First-principles data

1. gallium nitride, Ru_{Ga} defect, charge -1, spin 2, about Cs symmetry, nucleus: N with 3 Ga at 1.90 Å and 1 Ru at 2.13 Å, 2.13 Å from the atom with the most spin: HSE06 (remark: the ground state is unsure) ¹⁴N principal hyperfine coupling constant (smallest in magnitude) 2.85 MHz, intermediate-magnitude principal value of the ¹⁴N hyperfine tensor 3.83 MHz, A(¹⁴N) principal value (largest in magnitude) 5.26 MHz, core-polarization contribution to the ¹⁴N isotropic hyperfine coupling constant -1.36 MHz
2. hexagonal boron nitride, (H_{i}–Mg_{B}) defect complex, at the measured lattice, charge +1, spin 1/2, about C1 symmetry, nucleus: N with 2 B at 1.44 Å and 1 Mg at 2.00 Å, with the most spin: HSE06 ¹⁴N principal hyperfine coupling constant (smallest in magnitude) 3.64 MHz, intermediate-magnitude principal value of the ¹⁴N hyperfine tensor 5.02 MHz, A(¹⁴N) principal value (largest in magnitude) 93.7 MHz, core-polarization contribution to the ¹⁴N isotropic hyperfine coupling constant -29.5 MHz
3. aluminum nitride, (Mg_{Al}–Hf_{Al}) defect complex, charge +1, spin 1/2, about Cs symmetry, nucleus: N with 4 Al at 1.89 to 1.90 Å, 2.89 Å from the atom with the most spin: HSE06 ¹⁴N principal hyperfine coupling constant (smallest in magnitude) -0.87 MHz, intermediate-magnitude principal value of the ¹⁴N hyperfine tensor -0.90 MHz, A(¹⁴N) principal value (largest in magnitude) 9.56 MHz, core-polarization contribution to the ¹⁴N isotropic hyperfine coupling constant -3.37 MHz